{"formula": "La2AgIrO6", "sg": "R-3, No. 148", "xc": "r²SCAN", "net spin moment [μB per atom]": 0.00}
{"formula": "MnPd3Pt12", "sg": "P4/mmm", "xc": "r²SCAN", "net spin moment [μB per atom]": 0.10}
{"formula": "Pd2Bi", "sg": "Cmcm, No. 63", "xc": "r²SCAN", "ρλ product along the least favorable axis [×10⁻¹⁶ Ω m²]": 18.5}
{"formula": "Ba2CrN3", "sg": "P-1, No. 2", "xc": "r2SCAN + SOC", "spin splitting of the valence band [meV]": 0.00, "coefficient α of the SOC-induced valence-band spin splitting [eV Å]": 0.00, "conduction band spin-splitting energy [meV]": 0.00, "coefficient α of the linear-in-k spin splitting in the conduction band [eV Å]": 0.00}